MgHgZnS3 (P3m1), -1.6% biaxial strain in the (0001) plane by GW (G0W0 from PBE) => calculated band gap Eg 1.60 eV
TaMoC2 (P4/mmm, No. 123), under uniaxial strain of +2% in the [110] direction by PBEsol => density of states N(E) averaged over approximately EF ± 0.2 eV 0.473 states/eV per atom